According to PET-OMat-S (machine-learned potential), MnP-type NiGe (010) (3.4 Å thick film) has a γ_surf of 1.09 J m-2.